At the DFT (r2SCAN) level, a (0 0 1)-oriented surface of tetragonal Co-Ni-Pt compound Co5Ni3Pt7 (space group #107) (remark: on the Ni side of (001), next to Ni) shows a barrier to splitting adsorbed H2O in r2SCAN of 0.62 eV, a barrier to splitting gaseous H2O in r2SCAN of 0.02 eV, an energy of H2O's fragments side by side in r2SCAN of -1.14 eV and a transition-state energy for splitting H2O in r2SCAN of 0.02 eV.